DFT results

We ran PBEsol ΔSCF on HSE06 geometries on an added F atom (bonded to 2 Al at 1.80 to 1.88 Å with an angle of 135°; 0.9 Å into the amorphous Al2O3 from the interface) at an O vacancy with added F (charge +1; 0.9 Å into the amorphous Al2O3 from the interface) in a stack of Al<sub>2</sub>O<sub>3</sub>/In<sub>0.5</sub>Ga<sub>0.5</sub>As(001) stack (As-terminated substrate) (remark: atoms' shifts narrowly missed their lab check; one small model of the interface; the alloy is an ordered stand-in) and found that its fluorine 1s core-electron binding energy (ref. In<sub>0.5</sub>Ga<sub>0.5</sub>As VBM, single-line experimental calibration) is 688.12 eV.
When an F atom (in BF2; bonded to B) of reacted BF3 (split into BF2 (on N and Si) and F (on Si)) on bare β-Si3N4(0001) (coverage 0.67 per nm²) is calculated with r2SCAN ΔSCF on r2SCAN+rVV10 geometries (remark: its lab check passed, but had no case like this; the surface is metastable, as it has a lower form; other products may be lower), the F 1s binding energy (referenced to the vacuum level of the adsorbate-free surface, calibrated to one measured line) is 693.79 eV.
When an F atom (bonded to 2 Ga of the surface) of reacted ClF3 (split into Cl (on As), F (on As) and 2 × F (on Ga)) on clean (110)-oriented GaAs surface (coverage 0.74 per nm²) is calculated with HSE06 ΔSCF on r2SCAN+rVV10 geometries (remark: its lab check passed, but had no case like this; other products may be lower), the F 1s binding energy (referenced to the vacuum level of the adsorbate-free surface, calibrated to one measured line) is 689.67 eV.
We ran RPBE ΔSCF on r2SCAN+rVV10 geometries on an F atom (in F3S, which has no bond to the surface; bonded to S; F-S 1.68 Å) of reacted SF6 (split into F3S (with no bond to the surface) and 3 × F (on Al)) on bare Al(111) (coverage 0.91 per nm²) (remark: its lab check passed, but had no case like this; other products may be lower; a charge-transfer final state, so the main line may lie higher) and found that its F 1s core-level binding energy (CLBE, Fermi-level reference, aligned to one measured peak) is 684.09 eV.
When an F atom (in F4W; bonded to W; accepting an H bond from O; one of 2 alike) of the adsorbed product of the step O-H* + O-WF5* → (O)2WF4* + HF (earlier: WF6 binds at O-H and loses F as HF) on (101)-oriented α-cristobalite SiO<sub>2</sub> with a single-silanol surface concentration of 4.9 × 10¹⁴ cm⁻² (coverage 0.61 per nm²) is calculated with PBEsol ΔSCF on r2SCAN+rVV10 geometries (remark: its lab check passed, but had no case like this; the product may have lower forms; less sure, as electrons probably drifted into a level that the hole pulls down), the F 1s binding energy (referenced to the vacuum level of the adsorbate-free surface, calibrated to one measured line) is 691.82 eV.
When an F atom (in F5Mo; bonded to Mo; F-Mo 1.88 Å; one of 4 alike) of reacted MoF6 (split into F5Mo (on O) and F (on Hf)) on aminated m-HfO<sub>2</sub>(001) with 3.8 bridging NH<sub>2</sub>/nm² and 3.8 bridging OH/nm² (coverage 0.95 per nm²) is calculated with HSE06 ΔSCF on r2SCAN+rVV10 geometries (remark: its lab check passed, but had no case like this; the surface is metastable, as it has a lower form; other products may be lower), the F 1s binding energy (referenced to the vacuum level of the adsorbate-free surface, calibrated to one measured line) is 689.45 eV.
When an F atom (in F5W; bonded to W; F-W 1.88 Å) of the adsorbed product of the step S-H* + WF6 → S-WF5* + HF on zb-ZnS(110) with one H<sub>2</sub>S per outermost Zn, 1/3 dissociated into SH + H (coverage 0.82 per nm²) is calculated with PBEsol ΔSCF on r2SCAN+rVV10 geometries (remark: its lab check passed, but had no case like this; the surface is metastable, as it has a lower form; the product may have lower forms; less sure, as electrons probably drifted into a level that the hole pulls down), the F 1s binding energy (referenced to the vacuum level of the adsorbate-free surface, calibrated to one measured line) is 689.16 eV.
We ran PBEsol ΔSCF on r2SCAN+rVV10 geometries on an F atom (bonded to Mo; F-Mo 1.83 Å; one of 2 alike) of intact adsorbed MoF6 on clean wurtzite ZnO(10-10) (coverage 0.75 per nm²) (remark: its lab check passed, but had no case like this; at best metastable, as a reacted form is lower; a bond of the surface opens; less sure, as electrons probably drifted into a level that the hole pulls down) and found that its F 1s binding energy (referenced to the vacuum level of the adsorbate-free surface, calibrated to one measured line) is 690.07 eV.
When an F atom (in C2H2F3O2; bonded to C; one of 3 alike) of reacted CF3COOH (turned into C2H2F3O2 (with H from the slab, on Si)) on Si(111) with a full monolayer of H, one bound to each top Si atom (coverage 0.87 per nm²) is calculated with r2SCAN ΔSCF on r2SCAN+rVV10 geometries (remark: other products may be lower), the F 1s binding energy (referenced to the vacuum level of the adsorbate-free surface, calibrated to one measured line) is 692.82 eV.
When an F atom (in CF; bonded to C) of reacted CF2 (split into CHFO (with OH from the slab, on Zr) and F (on Zr)) on ZrO<sub>2</sub>(-111) (monoclinic, hydroxylated, bridging OH at 4.5 nm⁻²) (coverage 0.75 per nm²) is calculated with HSE06 ΔSCF on r2SCAN+rVV10 geometries (remark: its lab check passed, but had no case like this; other products may be lower; less sure, as electrons probably drifted into a level that the hole pulls down), the F 1s binding energy (referenced to the vacuum level of the adsorbate-free surface, calibrated to one measured line) is 693.57 eV.
When an F atom (in C5HF6O2; bonded to C; 3.2 Å above the adsorbate-free surface's top heavy atom; one of 3 alike) of reacted hexafluoroacetylacetone (enol) (split into C5HF6O2 (on Y) and H (on O)) on fluorinated bixbyite Y<sub>2</sub>O<sub>3</sub>(111) with a bridging fluorine density of 3.1 × 10¹⁴ cm⁻² (coverage 0.52 per nm²) is calculated with HSE06 ΔSCF on r2SCAN+rVV10 geometries (remark: its lab check passed, but had no case like this; other products may be lower), the F 1s binding energy (referenced to the vacuum level of the adsorbate-free surface, calibrated to one measured line) is 693.41 eV.
We ran HSE06 ΔSCF on r2SCAN+rVV10 geometries on an F atom (bonded to B, and to Al of the surface; one of 2 alike) of intact adsorbed BF3 on clean (10-10)-oriented AlN surface (coverage 1.08 per nm²) (remark: its lab check passed, but had no case like this; at best metastable, as a reacted form is lower; a bond of the surface opens) and found that its F 1s binding energy (referenced to the vacuum level of the adsorbate-free surface, calibrated to one measured line) is 691.89 eV.